{"formula": "(11-20) Ga1 In1 N1 Sb1 surface", "sg": "P3m1", "case": "5.8 Å thick", "xc": "PET-OMat-S (machine-learned potential)", "surface energy [J/m²]": 0.29}
{"formula": "(10-10) wurtzite indium nitride surface", "sg": "P6_3mc", "case": "9.2 Å thick", "xc": "vdW-DF-C09", "remark": "doubtful: it includes the strain energy of another functional's geometry", "surface energy [J/m²]": 1.53}
{"formula": "TiNiSi", "sg": "P4/nmm", "xc": "DFT (PBEsol)", "density of states within about 0.4 eV of the Fermi level [states/eV per atom]": 0.642}
{"formula": "(110) Al2 Ni1 Rh1 surface", "sg": "P4/mmm", "case": "8.4 Å thick", "xc": "revPBE", "calculated band gap [eV]": 0.00}